Y<sub>6</sub>AsTe<sub>3</sub>S<sub>2</sub> (C2/m) by r2SCAN+rVV10 (remark: metallic, and in good metals electrons carry most of the heat) -> bulk over shear modulus 1.69, longitudinal sound speed 4.94 km/s, transverse sound speed 2.85 km/s, mean sound speed 3.16 km/s, Debye temperature 320 K, minimum lattice thermal conductivity 0.68 W/(m K)
La2Au4Ga3Sn (P-4m2) by r2SCAN (remark: metallic, and in good metals electrons carry most of the heat) -> bulk over shear modulus 3.00, longitudinal sound speed 3.62 km/s, transverse sound speed 1.74 km/s, mean sound speed 1.95 km/s, Debye temperature 209 K, minimum lattice thermal conductivity 0.51 W/(m K)
YSiS<sub>3</sub> (P2<sub>1</sub>/c) by r2SCAN -> bulk over shear modulus 2.10, longitudinal sound speed 5.17 km/s, transverse sound speed 2.79 km/s, mean sound speed 3.11 km/s, Debye temperature 334 K, minimum lattice thermal conductivity 0.78 W/(m K)
Sc<sub>5</sub>Ge<sub>2</sub>Se<sub>2</sub> (Cmce) by r2SCAN (remark: metallic, and in good metals electrons carry most of the heat) -> bulk over shear modulus 1.73, longitudinal sound speed 5.41 km/s, transverse sound speed 3.09 km/s, mean sound speed 3.44 km/s, Debye temperature 378 K, minimum lattice thermal conductivity 0.88 W/(m K)
Ba3FeRu2O9 (P63/mmc) by r2SCAN+U (remark: metallic, and in good metals electrons carry most of the heat) -> bulk over shear modulus 1.95, longitudinal sound speed 5.73 km/s, transverse sound speed 3.16 km/s, mean sound speed 3.53 km/s, Debye temperature 441 K, minimum lattice thermal conductivity 1.2 W/(m K)
PbFCl-type BaBrF by r2SCAN+rVV10 -> bulk over shear modulus 2.18, longitudinal sound speed 3.72 km/s, transverse sound speed 1.98 km/s, mean sound speed 2.22 km/s, Debye temperature 226 K, minimum lattice thermal conductivity 0.50 W/(m K)
platinum rhodium selenide Pt<sub>3</sub>Rh<sub>2</sub>Se<sub>10</sub> (P-3m1) by r2SCAN+rVV10 (remark: metallic, and in good metals electrons carry most of the heat) -> bulk over shear modulus 1.87, longitudinal sound speed 3.30 km/s, transverse sound speed 1.84 km/s, mean sound speed 2.05 km/s, Debye temperature 224 K, minimum lattice thermal conductivity 0.52 W/(m K)
CuC<sub>2</sub>NH<sub>2</sub>Br (P-1) by r2SCAN+rVV10 -> bulk over shear modulus 2.89, longitudinal sound speed 2.96 km/s, transverse sound speed 1.44 km/s, mean sound speed 1.62 km/s, Debye temperature 203 K, minimum lattice thermal conductivity 0.58 W/(m K)
calcium copper selenide CaCu<sub>3</sub>Se<sub>3</sub> (R-3) by r2SCAN (remark: metallic, and in good metals electrons carry most of the heat) -> bulk over shear modulus 2.49, longitudinal sound speed 3.97 km/s, transverse sound speed 2.03 km/s, mean sound speed 2.27 km/s, Debye temperature 248 K, minimum lattice thermal conductivity 0.60 W/(m K)
Ti2Pd2Au (Cmcm) by r2SCAN (remark: metallic, and in good metals electrons carry most of the heat) -> bulk over shear modulus 2.93, longitudinal sound speed 4.80 km/s, transverse sound speed 2.33 km/s, mean sound speed 2.61 km/s, Debye temperature 309 K, minimum lattice thermal conductivity 0.83 W/(m K)
strontium iron oxide Sr<sub>4</sub>Fe<sub>6</sub>O<sub>13</sub> (Iba2) by r2SCAN+U -> bulk over shear modulus 2.17, longitudinal sound speed 6.32 km/s, transverse sound speed 3.37 km/s, mean sound speed 3.77 km/s, Debye temperature 481 K, minimum lattice thermal conductivity 1.3 W/(m K)
strontium indium silicide Sr<sub>4</sub>In<sub>3</sub>Si (Pmm2) by r2SCAN (remark: metallic, and in good metals electrons carry most of the heat) -> bulk over shear modulus 1.52, longitudinal sound speed 3.74 km/s, transverse sound speed 2.21 km/s, mean sound speed 2.45 km/s, Debye temperature 225 K, minimum lattice thermal conductivity 0.43 W/(m K)
ordered Ba<sub>0.5</sub>Ca<sub>0.5</sub>Te<sub>2</sub> (P4/nbm) by r2SCAN+rVV10 -> bulk over shear modulus 1.70, longitudinal sound speed 3.47 km/s, transverse sound speed 1.99 km/s, mean sound speed 2.21 km/s, Debye temperature 202 K, minimum lattice thermal conductivity 0.39 W/(m K)
strontium platinum indium oxide Sr<sub>2</sub>PtInO<sub>6</sub> (P2<sub>1</sub>/c) by r2SCAN -> bulk over shear modulus 2.70, longitudinal sound speed 5.63 km/s, transverse sound speed 2.80 km/s, mean sound speed 3.14 km/s, Debye temperature 396 K, minimum lattice thermal conductivity 1.1 W/(m K)
Y2GeCl2 (P-3m1) by r2SCAN+rVV10 -> bulk over shear modulus 1.57, longitudinal sound speed 3.83 km/s, transverse sound speed 2.25 km/s, mean sound speed 2.49 km/s, Debye temperature 250 K, minimum lattice thermal conductivity 0.53 W/(m K)
intermetallic CoNiCu (P4/nmm) by r2SCAN (remark: metallic, and in good metals electrons carry most of the heat) -> bulk over shear modulus 2.33, longitudinal sound speed 5.84 km/s, transverse sound speed 3.05 km/s, mean sound speed 3.41 km/s, Debye temperature 458 K, minimum lattice thermal conductivity 1.4 W/(m K)
barium hafnium oxide BaHf<sub>2</sub>O<sub>5</sub> (C2/m) by r2SCAN -> bulk over shear modulus 2.17, longitudinal sound speed 5.15 km/s, transverse sound speed 2.75 km/s, mean sound speed 3.07 km/s, Debye temperature 372 K, minimum lattice thermal conductivity 0.98 W/(m K)
La2Ge2Te (R-3m) by r2SCAN+rVV10 (remark: metallic, and in good metals electrons carry most of the heat) -> bulk over shear modulus 2.52, longitudinal sound speed 3.84 km/s, transverse sound speed 1.96 km/s, mean sound speed 2.19 km/s, Debye temperature 215 K, minimum lattice thermal conductivity 0.47 W/(m K)
Pb<sub>3</sub>Cu<sub>3</sub>(PO<sub>4</sub>)<sub>4</sub> (C2/c) by r2SCAN -> bulk over shear modulus 2.19, longitudinal sound speed 4.45 km/s, transverse sound speed 2.37 km/s, mean sound speed 2.65 km/s, Debye temperature 331 K, minimum lattice thermal conductivity 0.90 W/(m K)
intermetallic Mg<sub>3</sub>ZnIn (C2/m) by r2SCAN (remark: metallic, and in good metals electrons carry most of the heat) -> bulk over shear modulus 2.66, longitudinal sound speed 4.20 km/s, transverse sound speed 2.10 km/s, mean sound speed 2.36 km/s, Debye temperature 255 K, minimum lattice thermal conductivity 0.62 W/(m K)
MgGa2Se4 (R-3m) by r2SCAN+rVV10 -> bulk over shear modulus 1.81, longitudinal sound speed 3.70 km/s, transverse sound speed 2.09 km/s, mean sound speed 2.32 km/s, Debye temperature 239 K, minimum lattice thermal conductivity 0.53 W/(m K)
sodium magnesium chloride Na<sub>2</sub>MgCl<sub>4</sub> (Pbam) by r2SCAN -> bulk over shear modulus 2.03, longitudinal sound speed 4.68 km/s, transverse sound speed 2.55 km/s, mean sound speed 2.85 km/s, Debye temperature 302 K, minimum lattice thermal conductivity 0.69 W/(m K)
La<sub>4</sub>Mn<sub>5</sub>Si<sub>4</sub>O<sub>22</sub> (C2/m) by r2SCAN+U -> bulk over shear modulus 2.44, longitudinal sound speed 6.54 km/s, transverse sound speed 3.37 km/s, mean sound speed 3.77 km/s, Debye temperature 491 K, minimum lattice thermal conductivity 1.4 W/(m K)
ZrVO4F (C2/m) by r2SCAN -> bulk over shear modulus 2.96, longitudinal sound speed 6.89 km/s, transverse sound speed 3.33 km/s, mean sound speed 3.74 km/s, Debye temperature 468 K, minimum lattice thermal conductivity 1.3 W/(m K)